First-principles data

formula, symmetry, functional, number of 4s electrons per germanium atom in filled states, VBM-referenced center of mass of the occupied Ge 4s partial DOS [eV], number of 4p electrons per germanium atom in filled states, VBM-referenced center of mass of the occupied Ge 4p partial DOS [eV], number of 5d electrons per osmium atom in filled states, VBM-referenced center of mass of the occupied Os 5d partial DOS [eV]
GeOsS, Pmn21, DFT (r2SCAN), 1.5, -8.35, 2.5, -3.62, 7.0, -2.56